First-principles data

[HSE12s] As3PTe6 [Pm] (remark: doubtful: it includes the strain energy of another functional's geometry): ΔH_mix relative to As2Te3 (R-3m) and P2Te3 (R-3m) = -7.417 meV/atom